transition-state theory on rev-vdW-DF2//r2SCAN+rVV10 gives (1,3-cyclohexadiene)(p-cymene)ruthenium adsorbed on a full inhibitor layer of (dimethylamino)trimethylsilane (bound by SiMe3(NMe2) + H* → SiC3H9* + C2H7N; 2.8 per nm²), less one molecule per cell, on amorphous SiO2 with 4.1 OH per nm² (1.45 nm² cell) (remark: not checked against measurements; one patch of a glass that a learned potential made; the slab has a lower form; with estimated vibrations) a Arrhenius activation energy of molecular desorption (250 °C) of 0.67 eV, a log10 of the rate constant of molecular desorption in s⁻¹ (150 °C) of 10.9 and a log10 of the rate constant of molecular desorption in s⁻¹ (250 °C) of 12.4.
r2SCAN+rVV10 gives a C atom (bonded to 2 H, N and C; C-N 1.45 Å, C-C 1.53 Å) of intact adsorbed Hf(NEtMe)4 on clean Ru(0001) (surface coverage 0.63 nm⁻²) a shortest bond length C-H of 1.09 Å, a longest bond length C-H of 1.11 Å and a height above the adsorbate-free surface's top heavy atom of 5.6 Å.
r2SCAN+rVV10 gives the etch step (*Ge)SiCl3 + HCl(g) → *GeH + SiCl4(g) (HCl breaking the last Si-Ge back bond; once the site has reacted with 2 Cl2; Ge in place of two of the site's Si neighbours) on Si(100)-(2×1) surface with every surface dimer terminated by one Cl per atom (1.18 nm² slab cell) (remark: includes the strain of a crowded layer; other bonds change too) a zero-point correction to the activation barrier (from an intermediate) of -0.02 eV, a zero-point correction to the transition-state energy (relative to the separated reactants) of 0.00 eV and a zero-point correction to the reaction energy (from the separated reactants to the separated products) of 0.05 eV.
HSE gives a defect pair of an oxygen self-interstitial and a hafnium dopant on an indium site in InGaZnO4 (space group No. 10) (ordered-cation model, ground-state structure for each q) (remark: its two charges lie on unlike sites or axes; not checked against measurements) a transition level above valence band (+1/-1) of 2.51 eV, a pressure coefficient of the transition level's height above the valence band (+1/-1) of -23 meV/GPa and a pressure coefficient of the transition level's depth below the conduction band (+1/-1) of 46 meV/GPa.